{"compound": "Cu2(OH)3Cl", "space_group": "C2/m", "method": "r2SCAN shifted to the HSE06 gap", "optical absorption edge at 1 μm⁻¹ (direct transitions only) [eV]": 3.59, "calculated onset–gap separation (E_onset − E_gap) [eV]": 0.40, "optical absorption edge at 10 μm⁻¹ (direct transitions only) [eV]": 4.29, "α_direct at λ = 589 nm [per μm]": 0.00, "η_max of an ideal 0.5 μm thick solar cell (direct transitions only) [%]": 0.8}
{"compound": "tetragonal Ag1 F6 Mn1", "space_group": "I4/mmm", "method": "r2SCAN+U", "volume per atom [Å³ per atom]": 16}
{"compound": "monoclinic Rb1 Se8 Y5", "space_group": "C2/m", "method": "r2SCAN+rVV10", "mean Bader effective charge Q_B of Rb [e]": 0.87, "mean Bader effective charge Q_B of Y [e]": 1.96, "mean Bader effective charge Q_B of Se [e]": -1.33}
{"compound": "orthorhombic Al5 Au3 Y2", "space_group": "Ibam", "method": "DFT (r2SCAN)", "resistivity × MFP, worst axis [×10⁻¹⁶ Ω m²]": 22.3}